{"formula": "elementary step (CH3)2NNH2* → CH3N(CH2)NH2* + H* on I-covered Mo(110) with 5.3 preadsorbed I atoms per nm²", "case": "A = 1.12 nm²", "xc": "rev-vdW-DF2", "remark": "this method missed its lab check on clean surfaces' barriers; the barrier may be too high, as the path starts above the reactants' lowest state; any barrier to entering the layer is left out", "energy of the transition state relative to the gas-phase reactant [eV]": -0.10}